Within r2SCAN+rVV10, rhombohedral TlBiZn2Cl8 in #148 is found to have a mean Bader basin volume V_Bader of Tl of 33.1 Å³, a mean Bader basin volume V_Bader of Bi of 20.2 Å³, a mean Bader basin volume V_Bader of Zn of 12.4 Å³ and a mean Bader basin volume V_Bader of Cl of 29.5 Å³.

hexagonal ScBe5 in #191 was studied in r2SCAN meta-GGA, where its mean Bader basin volume V_Bader of Sc equals 10.8 Å³ and its mean Bader basin volume V_Bader of Be equals 10.3 Å³.

K3NaMg2F9 in P-3m1 was studied in r2SCAN meta-GGA, where its mean Bader basin volume V_Bader of K equals 18.3 Å³, its mean Bader basin volume V_Bader of Na equals 7.1 Å³, its mean Bader basin volume V_Bader of Mg equals 4.3 Å³ and its mean Bader basin volume V_Bader of F equals 14.9 Å³.

Within r2SCAN meta-GGA, monoclinic argentic oxide in #14 is found to have a mean Bader basin volume V_Bader of Ag of 16.0 Å³ and a mean Bader basin volume V_Bader of O of 11.1 Å³.